CH3-capped (101) facet of SiO2 in the α-cristobalite phase with 4.9 Si–CH3 bonds per nm², N atom (in N2O; bonded to N and O) of reacted N2O (turned into CH3N2O (with CH3 from the slab, on Si)), coverage = 0.61/nm2 by r2SCAN on r2SCAN+rVV10 geometries (remark: other products may be lower; less sure, as electrons probably drifted into a level that the hole pulls down) => Bader charge of N with the core hole (hole charge included) -0.22 e, change in adsorbate Bader electron population from the ground state to the core-hole state (overestimates electron transfer) 0.41
oxygen-vacancy–fluorine complex near the interface of an amorphous SiO2 film on amorphous InGaZnO4, 0.3 Å deep in a-SiO2, measured from interface 1 by HSE06 (remark: one site in one model; a nearby site is lower; a lower state of another sort isn't counted; not checked against measurements) => binding energy relative to interstitial F 3.8 Å into amorphous SiO2, bound positive, midgap Fermi level of amorphous InGaZnO4 3.34 eV, E_b (positive if bound) vs. interstitial F 3.8 Å into amorphous SiO2, E_F at the conduction band minimum of amorphous InGaZnO4 3.34 eV
Ir(111) with an adatom, 1.59 nm² cell by r2SCAN+rVV10 => work function 5.13 eV
Li7Sn2 in Cmmm, r2SCAN structure, axes c < a < b by r2SCAN+SOC => mean Fermi velocity v_F 6.02 ×10⁵ m/s
wet-etch reaction in which HF2⁻(aq) splits the Si-Cl bond at a residual Cl site of SiO2 represented by the cluster Si(OSiH3)2(OH)-Cl, direct reaction in 1 M etchant without forming an adduct, 3 extra explicit solvent waters by LC-ωPBE-D3(BJ)/SMD//B3LYP-D4 (remark: this method missed its lab check; the change with temperature is unreliable) => per-bond log10 TST rate (rate in s⁻¹) for 1 M etchant at T = 80 °C 4.5
amorphous InGaZnO4 quenched at 3 K/ps, H atom (neighbours Zn at 1.65 Å (which has 3 O), In at 1.95 Å (5 O); nearest O at 2.47 and 2.47 Å) at interstitial H (charge -1; as H on metal; nearest metals Zn at 1.7 Å, In at 2.0 Å, Ga at 2.4 Å, Zn at 3.0 Å and Ga at 3.1 Å) by LAK on r2SCAN geometries (remark: such values missed their lab check, which had only other elements; a learned potential made the glass; usually not the lowest form at this charge) => ²H NMR quadrupolar coupling parameter C_Q 0.065 MHz, EFG asymmetry parameter η 0.35
an isolated pair of neutral Ga and Se atoms, lowest electronic state found, head-on collision, by centre-of-mass energy by scalar-relativistic ωB97M-V (remark: not checked against measurements) => distance of closest approach at 1000 eV 0.588 Å, distance of closest approach at 3000 eV 0.4094 Å
I-adsorbed Al(110) (θ = 13.3 I/nm², initially adsorbate-free surface), removal of one surface atom as AlI(g), simulation cell with a 0.90 nm² cross-section parallel to the surface by RPBE//r2SCAN+rVV10 (remark: not checked against measurements; a rebuilt layer, which a real surface needn't reach; an upper bound) => ΔE_removal at the most favorable site found, with any ligands drawn from the surface -0.34 eV
the aqueous cleavage of the Si-Si bond of SiF3-SiH3 (a cluster model of silicon) by OH⁻, 3 further explicit waters, etchant at 1 mol/L, associative path by r2SCAN-D4/SMD//B3LYP-D4 (remark: this method missed its lab check; in ωB97M-V/SMD it lies below a neighboring minimum, so is no barrier from that side) => TS2 free energy vs. free reactants (2 H transfers, 25 °C) 2.1 kJ mol⁻¹
m-zirconia, fluorine replacing oxygen, 1×10²⁰ defects per cm³ on 3-coordinated O sites, each of charge +1, excluding phonon scattering by free carriers by r2SCAN + T-matrix and Boltzmann transport (remark: this method missed its lab check on dopants that give free carriers; the host's anharmonic force constants fit less well than usual) => average phonon-defect scattering rate at 1.5 THz due to the mass difference only 0.00069 ns⁻¹, average phonon-defect scattering rate at 2 THz due to the mass difference only 0.0024 ns⁻¹, average phonon-defect scattering rate at 3 THz due to the mass difference only 0.024 ns⁻¹, average phonon-defect scattering rate at 4 THz due to the mass difference only 0.33 ns⁻¹, average phonon-defect scattering rate at 6 THz due to the mass difference only 1.7 ns⁻¹, average phonon-defect scattering rate at 8 THz due to the mass difference only 3.6 ns⁻¹
interstitial H in amorphous In-Zn oxide (In:Zn = 5:1) by HSE06 + transition-state theory with r2SCAN prefactors (remark: a learned potential made the glass; the activation energy is too high, to judge by measurements) => std. dev. over samples of the defect's diffusion activation energy, q = +1, 100–400 °C 0.13 eV
bare Cu(111), ordered monolayer of the carboxylic acid C7H5F9O2 (R-COOH → RCOO* + ½ H2, R = 1H,1H,2H,2H-perfluorohexyl), 3.04 molecules per nm², 1 per cell by optB88-vdW on rev-vdW-DF2 geometries (remark: this kind of calculation missed its lab check; such changes were mostly too negative; noisy by about 0.05 eV) => work function change upon coating 0.09 eV